## F on O's site in amorphous InGaZnO4 of low density (5.53 g/cm³), at an O site originally bonded to Ga at 1.86 Å, Zn at 1.96 Å, In at 2.11 Å
r2SCAN meta-GGA results
remark: a learned potential made the glass; not checked against measurements; one site in one model; in a larger cell the conduction band may take its electrons; includes a lasting rearrangement of the glass
trap depth Ec − Et (+1/-1): -0.39 eV